formula	system	theory	remark	result
N–Os pair (neutral atoms, isolated)	different orbitals for different spins, lowest state found	scalar-relativistic r2SCAN	-	Nα − Nβ at R = 1.1 Å 1; Nα − Nβ at R = 1.2 Å 1; Nα − Nβ at R = 1.3 Å 1; Nα − Nβ at R = 1.4 Å 1; Nα − Nβ at R = 1.5 Å 1
F–Sc pair (neutral atoms, isolated)	different orbitals for different spins, lowest state found	scalar-relativistic LDA	unlike r2SCAN's	Nα − Nβ at R = 0.4 Å 0.00; Nα − Nβ at R = 1 Å 0.00
Cr–Kr pair (neutral atoms, isolated)	different orbitals for different spins, lowest state found	scalar-relativistic r2SCAN	-	Nα − Nβ at R = 0.25 Å 2; Nα − Nβ at R = 0.3 Å 2; Nα − Nβ at R = 0.4 Å 2; Nα − Nβ at R = 0.45 Å 2; Nα − Nβ at R = 0.5 Å 2; Nα − Nβ at R = 0.6 Å 2
As–Sn pair (neutral atoms, isolated)	different orbitals for different spins, lowest state found	scalar-relativistic PBE0	unlike r2SCAN's	Nα − Nβ at R = 0.4 Å 3; Nα − Nβ at R = 0.5 Å 1
Kr–Zr pair (neutral atoms, isolated)	different orbitals for different spins, lowest state found	scalar-relativistic r2SCAN	-	Nα − Nβ at R = 0.7 Å 0.00; Nα − Nβ at R = 0.8 Å 0.00; Nα − Nβ at R = 0.9 Å 0.00; Nα − Nβ at R = 1 Å 0.00; Nα − Nβ at R = 1.1 Å 0.00; Nα − Nβ at R = 1.2 Å 2
Ru–Pt pair (neutral atoms, isolated)	different orbitals for different spins, lowest state found	scalar-relativistic Hartree-Fock	unlike r2SCAN's	Nα − Nβ at R = 0.7 Å 4; Nα − Nβ at R = 0.8 Å 4; Nα − Nβ at R = 0.9 Å 4; Nα − Nβ at R = 1.6 Å 4
Cr–Pd pair (neutral atoms, isolated)	different orbitals for different spins, lowest state found	scalar-relativistic LDA	unlike r2SCAN's	Nα − Nβ at R = 1.4 Å 2
K–Ti pair (neutral atoms, isolated)	different orbitals for different spins, lowest state found	scalar-relativistic LDA	unlike r2SCAN's	Nα − Nβ at R = 0.25 Å 1; Nα − Nβ at R = 0.3 Å 1
isolated system of two neutral copper atoms	different orbitals for different spins, lowest state found	scalar-relativistic Hartree-Fock	unlike r2SCAN's	Nα − Nβ at R = 1.1 Å 2; Nα − Nβ at R = 1.3 Å 2
Sr–Re pair (neutral atoms, isolated)	different orbitals for different spins, lowest state found	scalar-relativistic PBE0	unlike r2SCAN's	Nα − Nβ at R = 1.8 Å 3
B–Y pair (neutral atoms, isolated)	different orbitals for different spins, lowest state found	scalar-relativistic Hartree-Fock	unlike r2SCAN's	Nα − Nβ at R = 1.6 Å 4; Nα − Nβ at R = 1.8 Å 4
Ge–Nb pair (neutral atoms, isolated)	different orbitals for different spins, lowest state found	scalar-relativistic r2SCAN	-	Nα − Nβ at R = 1.3 Å 3; Nα − Nβ at R = 1.4 Å 3; Nα − Nβ at R = 1.5 Å 3; Nα − Nβ at R = 1.6 Å 3; Nα − Nβ at R = 1.8 Å 3; Nα − Nβ at R = 2 Å 3
P–Tc pair (neutral atoms, isolated)	different orbitals for different spins, lowest state found	scalar-relativistic r2SCAN	-	Nα − Nβ at R = 1.1 Å 0.00; Nα − Nβ at R = 1.2 Å 0.00; Nα − Nβ at R = 1.3 Å 2; Nα − Nβ at R = 1.4 Å 2; Nα − Nβ at R = 1.5 Å 2; Nα − Nβ at R = 1.6 Å 2
Cs–Re pair (neutral atoms, isolated)	different orbitals for different spins, lowest state found	scalar-relativistic MP2	unlike r2SCAN's	Nα − Nβ at R = 0.7 Å 0.00; Nα − Nβ at R = 1.2 Å 0.00; Nα − Nβ at R = 1.8 Å 2
an isolated pair of neutral O and Xe atoms	lowest electronic state found, spin-unrestricted	scalar-relativistic r2SCAN	-	Nα − Nβ at R = 0.5 Å 0.00; Nα − Nβ at R = 0.6 Å 0.00; Nα − Nβ at R = 0.7 Å 0.00; Nα − Nβ at R = 0.8 Å 0.00; Nα − Nβ at R = 0.9 Å 0.00; Nα − Nβ at R = 1 Å 0.00
Be–V pair (neutral atoms, isolated)	different orbitals for different spins, lowest state found	scalar-relativistic r2SCAN	-	Nα − Nβ at R = 0.35 Å 1; Nα − Nβ at R = 0.4 Å 1; Nα − Nβ at R = 0.45 Å 1; Nα − Nβ at R = 0.5 Å 1; Nα − Nβ at R = 0.6 Å 1; Nα − Nβ at R = 0.7 Å 1